First-principles data

r²SCAN predicts that Mg4Rh5Ga (P4/mmm, no. 123) has a unscreened plasma energy of free electrons of 6.12 eV, a least unscreened plasma energy over polarisations of 4.98 eV, a lowest plasmon of 16.15 eV, a plasmonic quality −ε1/ε2 at 633 nm of 0.34, a sunlight absorbed by an opaque piece of 35 % and a daylight through a 10 nm film of 33 %.
r²SCAN predicts that Au8In2Al (C2/m, no. 12) has a unscreened plasma energy of free electrons of 6.38 eV, a least unscreened plasma energy over polarisations of 5.79 eV, a plasmonic quality −ε1/ε2 at 633 nm of 1.7, a sunlight absorbed by an opaque piece of 21 %, a daylight through a 10 nm film of 31 % and a width of hyperbolic range of 0.00 eV.
r²SCAN gives Hf2Ru5GaB2 (P4/mbm, no. 127) a unscreened plasma energy of free electrons of 3.62 eV, a least unscreened plasma energy over polarisations of 2.75 eV, a lowest plasmon of 14.74 eV, a sunlight absorbed by an opaque piece of 49 %, a daylight through a 10 nm film of 27 % and a width of hyperbolic range of 0.00 eV.
r²SCAN gives HfTi5C5 (C2/m, no. 12) a unscreened plasma energy of free electrons of 3.10 eV, a least unscreened plasma energy over polarisations of 2.71 eV, a lowest plasmon of 11.36 eV, a sunlight absorbed by an opaque piece of 49 %, a daylight through a 10 nm film of 30 % and a width of hyperbolic range of 0.00 eV.
r²SCAN predicts that MgMnRh2C (P4/mmm) has a unscreened plasma energy of free electrons of 3.57 eV, a least unscreened plasma energy over polarisations of 2.25 eV, a lowest plasmon of 10.45 eV, a sunlight absorbed by an opaque piece of 46 %, a daylight through a 10 nm film of 22 % and a width of hyperbolic range of 0.00 eV.
r²SCAN predicts that La2Ir4Ga3Al (P-4m2) has a unscreened plasma energy of free electrons of 3.79 eV, a least unscreened plasma energy over polarisations of 3.30 eV, a lowest plasmon of 14.14 eV, a sunlight absorbed by an opaque piece of 43 %, a daylight through a 10 nm film of 20 % and a width of hyperbolic range of 0.00 eV.
r²SCAN predicts that La3HfN4 (Cmmm) has a unscreened plasma energy of free electrons of 3.98 eV, a least unscreened plasma energy over polarisations of 3.77 eV, a lowest plasmon of 1.33 eV, a width of clear window above plasmon of 0.01 eV, a sunlight absorbed by an opaque piece of 64 % and a daylight through a 10 nm film of 68 %.
r²SCAN gives Zr3VFe4 (P4/mmm, no. 123) a unscreened plasma energy of free electrons of 4.81 eV, a least unscreened plasma energy over polarisations of 4.15 eV, a lowest plasmon of 17.15 eV, a sunlight absorbed by an opaque piece of 42 %, a daylight through a 10 nm film of 23 % and a width of hyperbolic range of 0.00 eV.
r²SCAN predicts that TiCrMnAl (F-43m, no. 216) has a unscreened plasma energy of free electrons of 1.33 eV, a lowest plasmon of 18.43 eV, a sunlight absorbed by an opaque piece of 46 %, a daylight through a 10 nm film of 19 % and a mean interband ε2 from 800 to 2500 nm of 27.
r2SCAN+rVV10 gives Rb3Ag2MgBr9 (P-3m1, no. 164) a unscreened plasma energy of free electrons of 1.35 eV, a least unscreened plasma energy over polarisations of 1.03 eV, a lowest plasmon of 1.68 eV, a width of clear window above plasmon of 0.12 eV, a sunlight absorbed by an opaque piece of 73 % and a daylight through a 10 nm film of 89 %.
r²SCAN gives SrCoZn3 (Pm-3m, no. 221) a unscreened plasma energy of free electrons of 3.45 eV, a lowest plasmon of 12.46 eV, a plasmonic quality −ε1/ε2 at 633 nm of 0.15, a sunlight absorbed by an opaque piece of 50 %, a daylight through a 10 nm film of 36 % and a mean interband ε2 from 800 to 2500 nm of 17.
r²SCAN gives DyAgSb2 (P4/nmm, no. 129) a unscreened plasma energy of free electrons of 4.63 eV, a least unscreened plasma energy over polarisations of 2.00 eV, a lowest plasmon of 15.04 eV, a sunlight absorbed by an opaque piece of 46 %, a daylight through a 10 nm film of 28 % and a width of hyperbolic range of 0.48 eV.